TiN(111), with a full layer of F in the places of the next N, reaction F* + MoO2Cl2 → MoO2FCl2* (bound by one of its O in the place of that F), 0.93 nm² cell, gas at 10 Pa
functional: transition-state theory on r²SCAN+rVV10
remark: this method missed its lab check on sticking probabilities; a higher saddle may lie on the way; includes a rearrangement of the surface; other bonds change too; the product can fall back, so it assumes a further step that takes 1 s; the saddle may be that of another motion
log10 of the net rate per site in s⁻¹, ignoring competing reactions (150 °C): 4.0
log10 of the net rate per site in s⁻¹, ignoring competing reactions (250 °C): 1.1
log10 of the net rate per site in s⁻¹, ignoring competing reactions (350 °C): -1.2
log10 of the net rate per site in s⁻¹, ignoring competing reactions (450 °C): -2.8

bare W(110) surface, reaction Hf(NMe2)4 → C8H23HfN4* + H* (by C-H scission; Hf(NMe2)4 = tetrakis(dimethylamido)hafnium) at a full inhibitor layer of pinacolborane (bound by HBpin → BC6H12O2* + ½ H2; 2.7 per nm²), 1.48 nm² cell, gas at 10 Pa
functional: transition-state theory on optB88-vdW//r²SCAN+rVV10
remark: not checked against measurements; a product has no bond to the surface, and might desorb; assumes that the H is carried off; with estimated vibrations
log10 of the net rate per site in s⁻¹, ignoring competing reactions (150 °C): -21.5
log10 of the net rate per site in s⁻¹, ignoring competing reactions (250 °C): -18.7
log10 of the net rate per site in s⁻¹, ignoring competing reactions (350 °C): -16.7

amorphous SiO2 with 4.1 OH per nm², reaction O-[C3H9Si]* + Mo(MeCp)(CO)2(NO) → O-Mo(CO)2(NO)* + [C3H9Si]MeCp (Mo(MeCp)(CO)2(NO) = dicarbonyl(methylcyclopentadienyl)(nitrosyl)molybdenum) at a full inhibitor layer of (dimethylamino)trimethylsilane (bound by SiMe3(NMe2) + H* → SiC3H9* + C2H7N; 2.8 per nm²), 1.45 nm² cell, gas at 10 Pa
functional: transition-state theory on rev-vdW-DF2//r²SCAN+rVV10
remark: not checked against measurements; from a constrained structure, not a true saddle; one patch of a glass that a learned potential made; the final products' energy is unknown; the slab has a lower form; with estimated vibrations
log10 of the net rate per site in s⁻¹, ignoring competing reactions (150 °C): -46.2
log10 of the net rate per site in s⁻¹, ignoring competing reactions (250 °C): -37.6
log10 of the net rate per site in s⁻¹, ignoring competing reactions (350 °C): -31.8

a-HfO2 (6.7 OH/nm²), reaction O-H* + HfCp(OMe)3 → O-Hf(OMe)3* + CpH (HfCp(OMe)3 = (cyclopentadienyl)trimethoxohafnium) at a full inhibitor layer of acetic acid (bound by AcOH + OH* → C2H3O2* + H2O; 6.7 per nm²), less one molecule per cell,, 1.19 nm² cell, gas at 10 Pa
functional: transition-state theory on optB88-vdW//r²SCAN+rVV10
remark: not checked against measurements; a surface atom is drawn up, over an unknown barrier; an unconfirmed saddle; one patch of a glass that a learned potential made; with estimated vibrations
log10 of the net rate per site in s⁻¹, ignoring competing reactions (150 °C): -12.5
log10 of the net rate per site in s⁻¹, ignoring competing reactions (250 °C): -11.5
log10 of the net rate per site in s⁻¹, ignoring competing reactions (350 °C): -10.8

bare Cu(100) surface, reaction MoCl5 → MoCl4* + Cl* at a full inhibitor layer of (dimethylamino)trimethylsilane (bound by SiMe3(NMe2) → SiC5H14N* + ½ H2; 2.0 per nm²), less one molecule per cell,, 1.01 nm² cell, gas at 10 Pa
functional: transition-state theory on rev-vdW-DF2//r²SCAN+rVV10
remark: not checked against measurements; the product can fall back, so it assumes a further step that takes 1 s; with estimated vibrations
log10 of the net rate per site in s⁻¹, ignoring competing reactions (250 °C): -1.0
log10 of the net rate per site in s⁻¹, ignoring competing reactions (400 °C): -0.6
log10 of the net rate per site in s⁻¹, ignoring competing reactions (550 °C): -0.4